Computed values

formula & symmetry & functional & remark & result \\
\hline
tetragonal CuNi3Pt2 & P4/mmm & EAM (force field) & - & modulus of rigidity (Hill average) 56.33 GPa; Young's modulus E in the Hill approximation 152.7 GPa; elastic stiffness constant C11 253.4 GPa; elastic stiffness constant C12 116.8 GPa; elastic stiffness constant C13 159.4 GPa; elastic stiffness constant C33 211.8 GPa \\
tetragonal InRh2Hf2 & P4/mbm & PET-MAD-S 1.6 (machine-learned potential) & - & modulus of rigidity (Hill average) 56.08 GPa; Young's modulus E in the Hill approximation 150.2 GPa; elastic stiffness constant C11 214.9 GPa; elastic stiffness constant C12 133.0 GPa; elastic stiffness constant C13 117.6 GPa; elastic stiffness constant C33 235.7 GPa \\
RuCo6 & R-3m & PET-OMat-S (machine-learned potential) & - & modulus of rigidity (Hill average) 102.5 GPa; Young's modulus E in the Hill approximation 259.9 GPa; elastic stiffness constant C11 365.5 GPa; elastic stiffness constant C12 129.1 GPa; elastic stiffness constant C13 81.69 GPa; elastic stiffness constant C33 362.6 GPa \\
cubic ZrAg3NaS4 & P-43m & HSE06 & - & modulus of rigidity (Hill average) 14.11 GPa; Young's modulus E in the Hill approximation 36.80 GPa; elastic stiffness constant C11 60.21 GPa; elastic stiffness constant C12 16.87 GPa; elastic stiffness constant C44 10.51 GPa; isotropic aggregate VP 3.522 km s⁻¹ \\
orthorhombic CoRu2Mn3As3 & Amm2 & MACE-MPA-0 (machine-learned potential) & - & modulus of rigidity (Hill average) 49.16 GPa; Young's modulus E in the Hill approximation 132.5 GPa; Poisson's ratio (Voigt–Reuss–Hill average) 0.348; isotropic aggregate VP 5.021 km s⁻¹; transverse acoustic velocity vT in polycrystalline form 2.426 km s⁻¹; ΘD (elastic) 333.9 K \\
trigonal PdCs2TeO6 & P-3m1 & PBEsol & - & modulus of rigidity (Hill average) 13.44 GPa; Young's modulus E in the Hill approximation 35.72 GPa; elastic stiffness constant C11 40.54 GPa; elastic stiffness constant C12 17.89 GPa; elastic stiffness constant C13 7.51 GPa \\
Ba3MgO & Pm-3m & SevenNet-0 (machine-learned potential) & - & modulus of rigidity (Hill average) 11.99 GPa; Young's modulus E in the Hill approximation 32.27 GPa; elastic stiffness constant C11 47.90 GPa; elastic stiffness constant C12 28.51 GPa; elastic stiffness constant C44 13.81 GPa; Poisson's ratio (Voigt–Reuss–Hill average) 0.346 \\
monoclinic HgLi4Hf & C2/m & MACE-MPA-0 (machine-learned potential) & - & modulus of rigidity (Hill average) 11.35 GPa; Young's modulus E in the Hill approximation 29.86 GPa; highest Γ-point phonon frequency of the simulation cell 352.1 1/cm; Poisson's ratio (Voigt–Reuss–Hill average) 0.316; isotropic aggregate VP 2.661 km s⁻¹; transverse acoustic velocity vT in polycrystalline form 1.381 km s⁻¹ \\
monoclinic Ni4Mg10SrBa & C2/m & PET-OMat-S (machine-learned potential) & - & modulus of rigidity (Hill average) 20.17 GPa; Young's modulus E in the Hill approximation 51.72 GPa; highest Γ-point phonon frequency of the simulation cell 300.5 1/cm; alloy formation enthalpy from the Immm parent compounds BaMg5Ni2 and SrMg5Ni2 0.610 meV per atom; Poisson's ratio (Voigt–Reuss–Hill average) 0.282; isotropic aggregate VP 4.503 km s⁻¹ \\
tetragonal Al3CuCo2 & P4/mmm & r²SCAN & - & modulus of rigidity (Hill average) 108.0 GPa; Young's modulus E in the Hill approximation 268.3 GPa; elastic stiffness constant C11 294.0 GPa; elastic stiffness constant C12 114.5 GPa; elastic stiffness constant C13 128.4 GPa; elastic stiffness constant C33 234.4 GPa \\
cubic InPtTa & F-43m & r²SCAN & - & modulus of rigidity (Hill average) 72.81 GPa; Young's modulus E in the Hill approximation 191.8 GPa; elastic stiffness constant C11 255.4 GPa; elastic stiffness constant C12 135.0 GPa; elastic stiffness constant C44 82.65 GPa; Poisson's ratio (Voigt–Reuss–Hill average) 0.317 \\
monoclinic Hg3Zn2SeTe4 & C2 & Stillinger-Weber (force field) & - & modulus of rigidity (Hill average) 18.00 GPa; Young's modulus E in the Hill approximation 48.25 GPa; highest Γ-point phonon frequency of the simulation cell 295.2 1/cm; alloy formation enthalpy from the I-4 parent compounds Zn5SeTe4 and Hg5SeTe4 5.555 meV per atom; Poisson's ratio (Voigt–Reuss–Hill average) 0.340; isotropic aggregate VP 3.199 km s⁻¹ \\
triclinic GeCr2VSe2S4 & P1 & MACE-MPA-0 (machine-learned potential) & - & modulus of rigidity (Hill average) 32.68 GPa; Young's modulus E in the Hill approximation 83.70 GPa; highest Γ-point phonon frequency of the simulation cell 286.7 1/cm; alloy formation enthalpy from the R3 parent compounds GeCr2VSe6 and GeCr2VS6 12.32 meV per atom; Poisson's ratio (Voigt–Reuss–Hill average) 0.281; isotropic aggregate VP 4.875 km s⁻¹ \\
orthorhombic GaAlZr6N2 & Amm2 & MACE-MPA-0 (machine-learned potential) & - & modulus of rigidity (Hill average) 75.68 GPa; Young's modulus E in the Hill approximation 192.5 GPa; highest Γ-point phonon frequency of the simulation cell 434.7 1/cm; alloy formation enthalpy from the Cmcm parent compounds Zr3AlN and Zr3GaN 1.441 meV per atom; Poisson's ratio (Voigt–Reuss–Hill average) 0.272; isotropic aggregate VP 6.096 km s⁻¹ \\
MnNi5 & P-62m & MEAM (force field) & - & modulus of rigidity (Hill average) 80.76 GPa; Young's modulus E in the Hill approximation 211.4 GPa; elastic stiffness constant C11 305.6 GPa; elastic stiffness constant C12 145.9 GPa; elastic stiffness constant C13 106.0 GPa; elastic stiffness constant C33 332.1 GPa \\
Cr3Rh7 & C2/m & MACE-MPA-0 (machine-learned potential) & not the ground state & modulus of rigidity (Hill average) 141.1 GPa; Young's modulus E in the Hill approximation 351.6 GPa; Poisson's ratio (Voigt–Reuss–Hill average) 0.246; isotropic aggregate VP 6.297 km s⁻¹; transverse acoustic velocity vT in polycrystalline form 3.654 km s⁻¹; ΘD (elastic) 503.6 K \\